Computed values

CaEu2H6 (I4/mmm, tetragonal) was studied in r2SCAN+rVV10 (remark: the magnetic order is undecided), where its total magnetic moment per atom equals 1.55 Bohr magnetons per atom.
arsenopyrite-type RuSbTe (P21/c, monoclinic) (element: Sb) was studied in r2SCAN, calibrated, where its isomer shift δ(¹²¹Sb) equals -0.19 mm/s.